Calculated properties

compound & space group & system & theory & result \\
\hline
CF₃I & No. 64 & at 1 GPa & r²SCAN+D3(BJ) & first-shell C bond distance (max.) 1.330 Å; (V − V_0)/V_0 -9.718 % \\
C₂₆H₂₆S₂ & No. 2 & - & r²SCAN+D3(BJ) & first-shell C bond distance (max.) 1.500 Å \\
W₂Si₃C₅ & No. 44 & -3% uniaxial strain along [010] & DFT-r2SCAN & first-shell C bond distance (max.) 2.150 Å; strain averaged over the two transverse directions 0.836 % \\
C₈H₁₂P₄ & No. 2 & at 3 GPa & rVV10 & first-shell C bond distance (max.) 1.559 Å; (V − V_0)/V_0 -15.59 % \\
C₅H₄N₂O₂ & No. 11 & at 4 GPa & r²SCAN+D3(BJ) & first-shell C bond distance (max.) 1.492 Å; (V − V_0)/V_0 -14.15 % \\
C5H5NTe3 & P-1 & +1.2% biaxial strain in the (001) plane & r²SCAN+D3(BJ) & first-shell C bond distance (max.) 1.486 Å; lattice strain perpendicular to the (001) planes -1.217 % \\
TbPtC₂ & No. 38 & - & DFT-PBEsol & first-shell C bond distance (max.) 1.373 Å \\
Gd₂B₃C₂ & No. 65 & - & DFT-PBEsol & first-shell C bond distance (max.) 1.533 Å \\
C16H6F4N2O2 & P21/c & at 6 GPa & r²SCAN+D3(BJ) & first-shell C bond distance (max.) 1.474 Å; (V − V_0)/V_0 -16.99 % \\
C10F8 & P21/c & at 1 GPa & r²SCAN+D3(BJ) & first-shell C bond distance (max.) 1.433 Å; (V − V_0)/V_0 -7.040 % \\
C₁₀H₁₁NTe & No. 2 & at 4 GPa & r²SCAN+D3(BJ) & first-shell C bond distance (max.) 1.411 Å; (V − V_0)/V_0 -17.80 % \\
C₄H₁₀F₄GeS₂ & No. 14 & - & r²SCAN+D3(BJ) & first-shell C bond distance (max.) 1.090 Å \\